Task: estimate the r2SCAN+rVV10, averaged at 300 K result for Mn$_{2}$SrP$_{2}$ [P$\bar{3}$m1].
Answer: average effective mass of holes 0.50 mₑ